DFT results

According to DFT (r2SCAN), VMg₂BiO₆ (space group Pnma, orthorhombic) (structure relaxed with r2SCAN+rVV10) (remark: of the electrons alone, at long wavelengths) has a refractive index (RI) of 1.95 and a refractive index anisotropy (Δn) of 0.142. According to SCAN, Ni3Sn-type InSc₃ has a lattice parameter a of 6.370 Å and a c lattice constant of 5.212 Å. In the lab, InSc3 (P63/mmc) shows a = 6.421 Å (Ni3Sn type). According to DD-r2SCANH, SmNaP₂S₆ (space group P2₁/c, monoclinic) (single point on the r2SCAN geometry) (remark: 4f levels left out) has a calculated E_gap of 4.4 eV. According to r2SCAN+D4, monoclinic GaTe (space group C2/m) has a longitudinal sound speed cl of 2.77 km s⁻¹, a shear sound velocity of 1.63 km s⁻¹ and a Debye temperature of 160 K. As measured, it has a Debye temperature of 158 K (monoclinic).